First-principles data

Compound, Symmetry, Case, Method, Remark, Result
ZrMnIrGe, F-43m, -, r²SCAN, -, formation energy -0.37 eV per atom
MgPd4Zn2Ga, Cmmm, external pressure of 16 GPa, GGA-PBEsol, -, volume 13.1 Å³ per atom
GaAlSe2, I4/mcm, under biaxial strain of +1% in the (001) plane, rSCAN, -, "energy relative to the unstrained cell 0.786 meV/atom; mean in-plane stress, positive in tension 0.607 GPa"
Tl2NbSCl5, I4mm, -, rMS-RPBEl, doubtful: it relaxed to a cell whose proportions differ from the given one's by over 8%, hole mass (harmonic mean over directions) 1.778 m_e
C9H3Br2NO2S, C2/c, -, rVV10, -, volume 13.4 Å³ per atom
W4Ru5Ag, C2/m, -, PET-MAD-S 1.6 (machine-learned potential), -, formation energy 0.21 eV per atom
W17O47, P2/m, -, DFT-LDA, doubtful: it includes the strain energy of another functional's geometry, formation energy -2.50 eV per atom
C36H30N4, P-1, -, non-SCC DFTB+LJ (tight binding), -, calculated smallest direct gap 1.420 eV
RbBeSb, P63/mmc, -, PET-OMAD-S (machine-learned potential), without LO-TO splitting, highest zone-center phonon frequency 483 cm⁻¹
Fe3Sn4, C2/m, -, r²SCAN, -, density of states within about 0.4 eV of the Fermi level 0.477 states/eV per atom; largest spin moment on one atom 2.680 μB
Zr3SiAs, Cmcm, -, MGGAC, -, density of states within about 0.2 eV of the Fermi level 0.624 states/eV per atom
Rh3CuAl4, P4/mmm, -, r²SCAN, -, volume 13.1 Å³ per atom